According to DFT-r2SCAN, the (1 2 0) ordered In0.25Ga0.75N surface (Pmn2_1, #31) has a surface energy γ of 1.78 J m-2.

According to r2SCAN+rVV10, the (110) surface of Ti2ReHg (Fm-3m) has a work function of 4.62 eV.

According to DFT-PBEsol, the (1 1 0) Nb4CrSi3 surface (I4/mcm, #140) (no spin) has a surface energy γ of 2.66 J m-2.

According to the bands' velocities (r2SCAN, with PBEsol's spin-orbit correction), SrBi3 (Pm-3m) has a bare plasma frequency from the r2SCAN functional, after any correction for spin-orbit effects of 5.16 eV.

According to r2SCAN+rVV10, the (0 0 1) Ba3Sn2O7 surface (I4/mmm, #139) has an IP of 3.95 eV.

At the DFT-r2SCAN level, Ca2Ni5B4 (C2/m, #12) (no spin) shows a mass density of 5.28 g/cm³, a cohesive energy of the solid of 5.10 eV per atom and a DOS at EF of 0.395 per eV per atom.

At the DFT-r2SCAN level, InGa2Sb3 (Cc, #9) shows a shear modulus μ of 30 GPa and a tensile modulus of 75 GPa.

According to DFT-r2SCAN, BiZnO3 (R3) has a clamped-ion permittivity ε∞ computed with the r2SCAN functional of 6.44.